Task: estimate the DFT-LDA result for PtCuAl3 (P3m1, trigonal).
Answer: average volume per atom 15.1 Å^3/atom

Q: What does GGA-PBEsol give for Ta3TiC4 (Pm-3m, cubic) (remark: doubtful)?
A: The DOS near EF (about ±0.2 eV) is 0.286 states/eV per atom.